Computed values

Within r2SCAN+rVV10, the (001) surface of Ba2Sr2Bi2O (space group I4/mmm) is found to have an adsorption energy of H2O by the try's functional of -0.74 eV.